DFT results

According to DFT-LDA, Ga₄NPAs₂ (space group I4̄, No. 82) has a calculated smallest direct gap of 0.408 eV.
According to HSE06 hybrid DFT, GeAs₂Te₄ (space group R3̄m, No. 166) has a calculated smallest direct gap of 0.517 eV.